Compound & Space group & System & Functional & Remark & E$_{form}$ [eV] \\
\hline
Mg$_3$Li$_2$Au & P-3m1 & neutral Mg vacancy (14-fold site), 36-atom host supercell, chemical potentials taken from the elemental phases & PET-OMAD-S (machine-learned potential) & - & 0.65 \\
NbW$_3$S$_8$ & Pmm2 & neutral W vacancy (site 2 of 3), 24-atom host supercell, chemical potentials taken from the elemental phases & MACE-MPA-0 (machine-learned potential) & doubtful: it includes the strain energy of another functional's geometry & 4.39 \\
CaV$_2$O$_6$ & C2/m & neutral O vacancy (site 3 of 3), 27-atom host supercell, chemical potentials taken from the elemental phases & DFT (PBE) & - & 4.25 \\
Sc$_2$CO & R-3m & neutral Sc vacancy, 28-atom host supercell, chemical potentials taken from the elemental phases & DFT (PBEsol) & - & 7.03 \\
Sn$_3$GeSi$_2$N$_8$ & Pm & neutral Sn-on-Si antisite (site 2 of 2), 28-atom host supercell, chemical potentials taken from the elemental phases & SevenNet-0 (machine-learned potential) & - & 3.19 \\
GaAl$_3$P$_3$As & Cm & neutral Al vacancy (next to 2 As and 2 P), -1% biaxial strain in the (001) plane of the ordered structure, 32-atom supercell, referenced to the pure elements & PET-OMat-S (machine-learned potential) & - & 4.04 \\
Y$_2$GeI$_2$ & R-3m & neutral native I interstitial, 35-atom host supercell, chemical potentials taken from the elemental phases & PET-OMAD-S+D3(BJ) (machine-learned potential) & - & 1.30 \\
SnSi4CGe4 & Cm & neutral Si vacancy (site 4 of 4), 30-atom cell, from the pure elements & DFT-LDA & doubtful: it includes the strain energy of another functional's geometry & 1.58 \\